Calculated properties

| Formula | Space group | System | Functional | Remark | Result |
|---|---|---|---|---|---|
| AgAl₃As₂Te₂ | P4̄m2 | missing As atom | r2SCAN+rVV10 with HSE06 band edges | further charges may be stable | transition level above valence band (+1/-1) 0.42 eV; transition level below conduction band (+1/-1) 1.11 eV |
| MgCd₄Te₅ | R3m | missing Mg atom | hybrid DFT (HSE06) | further charges may be stable | transition level above valence band (+2/0) 0.42 eV; transition level below conduction band (+2/0) 1.36 eV; transition level above valence band (0/-2) 0.58 eV; transition level below conduction band (0/-2) 1.20 eV |